amorphous SiO2 with a surface OH density of 4.1 nm⁻², band of the Hf-N stretch of N bonded to two C and Hf (mixed with the rock of CH3 bonded to C; 2 modes per cell) at the reacting site after the step O-H* + O-Hf(NEtMe)3* → (O)2Hf(NEtMe)2* + HNEtMe (earlier: Hf(NEtMe)4 binds at O-H and loses NEtMe as HNEtMe), 1.5 nm² cell / r2SCAN+rVV10 (remark: one small patch, and a learned potential made the glass; the product may have lower forms) / bond length averaged over the stretching bonds: 1.989 Å / Cartesian IFC between the bonded atoms in the bond direction: 21.7 eV/Å² / share of the assigned vibration in the band: 30 %
H-capped (001) face of silicon with 2×1 periodicity, band of the Ge-H stretch of GeH2 bonded to two Si (the higher in wavenumber of 2 such; one mode per cell) at the reacting site before the step H* + H* → H2(g) (with one atom from each of two neighbouring top atoms that aren't dimerised (SiH-H and GeH-H); each site atom also has an outer H), 2.4 nm² cell / GGA-PBEsol / bond length averaged over the stretching bonds: 1.540 Å